crystal & symmetry & case & functional & average DOS within approximately ±0.2 eV of the Fermi level [states/eV per atom] & ⟨vF⟩ [10⁵ m/s] & total energy per atom referenced to zero strain [meV per atom] & tension-positive uniaxial stress [GPa] \\
\hline
ZrRhNiCu & Pmmm & +4.5% uniaxial strain along [001], other dimensions held & HSE06 hybrid DFT & 0.164 & 4.752 & 20.52 & 9.750 \\